DFT results

isolated system of one neutral chlorine atom and one neutral vanadium atom, lowest electronic state found, relative to the separate atoms by scalar-relativistic ωB97M-V (remark: not checked against measurements) → E<sub>int</sub> at R = 0.2 Å 7568.7 eV, E<sub>int</sub> at R = 0.25 Å 4854.5 eV, E<sub>int</sub> at R = 0.3 Å 3194.2 eV, E<sub>int</sub> at R = 0.35 Å 2177.9 eV, E<sub>int</sub> at R = 0.4 Å 1542.2 eV, E<sub>int</sub> at R = 0.45 Å 1119.0 eV
a-SiO<sub>2</sub> with an OH site density of 4.1 sites/nm², tetrakis(dimethylamido)hafnium adsorbed on a full inhibitor layer of trimethoxy(propyl)silane (bound by Si(nPr)(OMe)3 + H* → SiC5H13O2* + CH4O; 2.8 per nm²), less one molecule per cell,, 1.45 nm² cell by optB88-vdW//r²SCAN+rVV10 (remark: not checked against measurements; one patch of a glass that a learned potential made; the slab has a lower form) → molecular ΔE<sub>ads</sub> (negative for binding) -1.24 eV
gas-phase ion-pair formation e⁻ + TaCl(OMe) → Ta(OMe)⁺ + Cl⁻ + e⁻ by CCSD(T)//ωB97X-D3(BJ) (remark: not checked against measurements; a ground state's spin is unsure) → minimum energy thermochemically required for the reaction at 0 K 8.42 eV
reaction Ti(N(CH3)2)2Cl* → Ti(N(CH3)2)2* + Cl* on N/Ti-terminated TiN(100) by RPBE//rev-vdW-DF2 (remark: this method puts whole depositions too far uphill) → surface reaction energy ΔE, each adsorbate in its own cell 0.49 eV